When CsCl-type ThBi is calculated with r2SCAN+rVV10, the orbital-resolved DOS at EF for Th 6d (eV⁻¹ per Th atom) is 0.72, the orbital-resolved DOS at EF for Th 5f (eV⁻¹ per Th atom) is 0.19, the orbital-resolved DOS at EF for Bi 6s (eV⁻¹ per Bi atom) is 0.002 and the orbital-resolved DOS at EF for Bi 6p (eV⁻¹ per Bi atom) is 0.13.
When Ca2MgZn (Cmcm) is calculated with r2SCAN, the CIELAB lightness is 87, the CIELAB a* is 0.00, the yellowness (b*) is 4 and the C*ab is 4.